Task: estimate the DFT-PBEsol result for ordered ZnSe₀.₆Te₀.₄ (R3m).
Answer: direction-averaged hole mass mh (harmonic mean) 0.215 m_0

Q: What does LDA+U give for the (0 0 1) face of F₈Ni₂Pt (C2/m) (8.3 Å film) (remark: not the ground state)?
A: The total magnetic moment per atom is 0.36 μ_B/atom.

Q: What does optB88-vdW give for the (0 1 0) face of AgAl₃ (Pmmn) (4.0 Å film) (remark: doubtful: it includes the strain energy of another functional's geometry)?
A: The E_surf is 1.13 J/m².

Q: What does HSE12s give for La₂PdRu (Fm3̄m)?
A: The density of states within about 0.4 eV of the Fermi energy is 0.464 states/eV per atom.

Task: estimate the optB88-vdW result for the (0 0 1) face of GeTiZr (I4/mmm) (7.4 Å film).
Answer: work function φ 2.90 eV

Q: What does DFT-r2SCAN give for the (112̄0) face of CrF₆Sr (R3̄m) (7.1 Å film)?
A: The largest single-site spin moment (m_max) is 1.942 μ_B.

Task: estimate the r2SCAN-L result for Ag₃BaCaO₆Sr (Cm).
Answer: density of states within about 0.4 eV of the Fermi energy 0.177 states/eV per atom

Task: estimate the DFT-r2SCAN result for the point defect Ge(C) (site 3 of 3) in C₅Ti₈ (R3̄m) (1 in 10).
Answer: cell length a 6.226 Å, lattice parameter c 14.95 Å, average distance from the dopant site to its 6 nearest neighbors 2.344 Å and ΔV_atom/V_atom 4.425 %